Calculated properties

Sc-doped wurtzite GaN with Sc on 25% of cation sites, (0001) film, biaxial strain ε = 0%, one quasi-random cation arrangement in a Ga36Sc12N48 cell by r2SCAN meta-GGA (remark: not checked against measurements) → longitudinal sound speed along c at open circuit 7.35 km/s
the reaction Al(CH3CH(CH2)CH3)2Cl* → Al(CH3CH(CH2)CH3)Cl* + CH3CH(CH2)CH3* on Al/Ni-terminated NiAl(110) by rev-vdW-DF2 (remark: this method missed its lab check) → activation barrier from the adsorbed reactant 0.28 eV, energy of the transition state relative to the gas-phase reactant -1.26 eV
a-Al2O3 (7.2 OH/nm²), MoCl5 adsorbed on a full inhibitor layer of phenol (bound by phenol + OH* → C6H5O* + H2O; 3.6 per nm²), A = 1.11 nm² per cell by transition-state theory on optB88-vdW//r²SCAN+rVV10 (remark: not checked against measurements; one patch of a glass that a learned potential made; the slab has a lower form; with estimated vibrations) → Arrhenius activation energy of molecular desorption (400 °C) 0.72 eV, log10 of the rate constant of molecular desorption in s⁻¹ (250 °C) 9.6, log10 of the rate constant of molecular desorption in s⁻¹ (400 °C) 11.2, log10 of the rate constant of molecular desorption in s⁻¹ (550 °C) 12.1
the gas-phase reaction Se(nPr)2 → SeH(nPr) + propene by CCSD(T)//PBE0-D3(BJ) (remark: not checked against measurements) → activation enthalpy at 298 K (one step) 275.6 kJ/mol
Ti2CN in #141, H bound to the Ti vacancy by PBEsol on rescaled r²SCAN geometries (remark: not checked against measurements) → log10 of the vacancies per host atom needed to trap half of the H (100 °C) -26.2, log10 of the vacancies per host atom needed to trap half of the H (400 °C) -14.6, log10 of the vacancies per host atom needed to trap half of the H (800 °C) -9.3
adsorbed RuH2(PF3)3 on Ru(0001) with preadsorbed CO at 5.7 per nm², in-plane cell area 1.59 nm² by rev-vdW-DF2 (remark: this method missed its lab check on clean surfaces) → formation energy (against Ru(s), HF(g), PH3(g) and H2(g)) -8.15 eV
ZrO2 in the tetragonal P42/nmc structure with Sc replacing 6.25% of the cations, charge-balanced by vacancies on 1.56% of the O sites, σ = 0, single SQS configuration, Zr30Sc2O63 by r2SCAN meta-GGA (remark: not checked against measurements) → shortest edge of the pseudocubic cell 5.090 Å, middle edge of the pseudocubic cell 5.091 Å, longest edge of the pseudocubic cell 5.200 Å
solid Al(thf)Cl3, molecular crystal, space group P21, hypothetical packing copied from the Ga analogue by rev-vdW-DF2 → mean Al-Cl bond length 2.135 Å, mean Al-O bond length 1.841 Å, shortest intermolecular Cl-H contact 2.72 Å, shortest intermolecular Cl-C contact 3.61 Å, shortest intermolecular Cl-O contact 3.39 Å, shortest intermolecular Cl-Al contact 4.03 Å
gaseous SiH3I by ωB97X-D3(BJ) → dipole moment 1.18 D
gaseous SiHCl2I⁻, doublet, anion of: dichloroiodosilane by ωB97X-D3(BJ) → Hirshfeld spin population on the H atom 0.03, lowest Hirshfeld spin population on one Cl atom 0.05, highest Hirshfeld spin population on one Cl atom 0.15, Hirshfeld spin population on the I atom 0.28
amorphous mixed oxide of indium, gallium and zinc in the atomic proportions 1:3:6, Zn atom (bonded to 4 O; 3.75 Å from the defect) at an O vacancy holding one H (charge -1; as H on metal; the missing O was bonded to 1 Ga and 3 Zn; nearest metals Zn at 1.4 Å, Zn at 1.4 Å, Zn at 1.6 Å, Zn at 3.4 Å and Zn at 3.4 Å) by r2SCAN meta-GGA (remark: such values missed their lab check; a learned potential made the glass; metals trap two of the electrons, and in HSE06 such forms are almost never as stable as charge +1) → quadrupole coupling C_Q of ⁶⁷Zn 21.4 MHz, field-gradient asymmetry η 0.09
gaseous MoCl3(PMe3)⁺, triplet, cation of: trichloro(trimethylphosphine)molybdenum by PBE0-D3(BJ)//ωB97X-D3(BJ) (remark: the singlet is spin-contaminated, so the true gap is probably about twice this) → electronic energy of the singlet relative to the triplet 0.35 eV
monoclinic HfO2 in P21/c, Nb on Hf's site, net spin 1 μB at charge 0 and 2 μB at charge -1 by DD-r²SCAN (remark: the host also self-traps holes; such values missed their lab check) → emission width at 0 K (hole capture at charge -1) 0.56 eV
low-density amorphous InGaZnO4 (5.24 g/cm³), O atom (bonded to 2 Ga and 1 Zn at 1.87 to 1.96 Å), pristine structure from quench run 2 by LAK on r²SCAN geometries (remark: such values missed their lab check; a learned potential made the glass) → quadrupole coupling C_Q of ¹⁷O 4.31 MHz
Ge in Fd-3m, interstitial Ni at the coherent twin boundary on (111), charge 0, relative to its lowest site in the bulk by HSE06 on r²SCAN geometries (VASP) (remark: not checked against measurements) → site energy (0.0 Å from the fault's middle, beside 6 Ge) -0.118 eV
gaseous SnH3Et, name: ethyltrihydridotin by ωB97M-V//ωB97X-D3(BJ) (remark: not checked against measurements) → vertical ionization energy 9.96 eV, adiabatic ionization energy (the cation is in loosely held pieces) 8.54 eV